Simulation summary

O-deficient site (V_O) with 2 H added, close to the a-SiO₂/a-InGaZnO₄ interface, z = 0.8 Å into amorphous InGaZnO₄, with z = 0 at interface 1 by HSE (remark: one site in one model; a lower structure may be missing; the passivant doesn't stay bonded at the defect; not checked against measurements) => total detachment energy of 2 H to free atoms at unchanged charge state +2 5.88 eV
O-deficient site (V_O) with 2 H added, close to the a-Al₂O₃/a-InGaZnO₄ interface, z = 1.2 Å into amorphous Al₂O₃, with z = 0 at interface 1 by HSE (remark: one site in one model; includes a wider rearrangement of the stack; not checked against measurements) => total detachment energy of 2 H to free atoms at unchanged charge state 0 3.24 eV